| Compound | Space group | Case | Theory | Remark | Substitutional energy [eV] |
|---|---|---|---|---|---|
| strontium zirconium trioxide (SrZrO₃) | No. 74 | hafnium-on-zirconium substitution, 1 of 6 replaced | DFT-PBE | doubtful | -0.42 |
| Pt₂NaSe₃ | No. 186 | antimony-on-selenium substitution (site 2 of 2), 1 of 12 replaced | vdW-DF | doubtful: it includes the strain energy of another functional's geometry | 1.08 |